Computed values

crystal & symmetry & theory & net spin moment [μB/atom] \\
\hline
InAlSb2 & Pna21 & r²SCAN+rVV10 & 0.0 \\
rhombohedral Li3SiS & R-3m, No. 166 & r²SCANh & 0.0 \\